Simulation summary

[DFT-PBEsol] MgNi2O3 in Cmmm, keeping the MgCu2O3 lattice: net moment = 0.17 μB per atom